Calculations on 1T-titanium diselenide with vdW-DF3-opt2 yield a net magnetic moment μ of 0.0 μB per atom. With r2SCAN+rVV10, we obtain for HgZnS2 (R3m) a lattice thermal conductivity along the most conductive direction at room temperature (BTE, r2SCAN) of 1.82 W/m-K.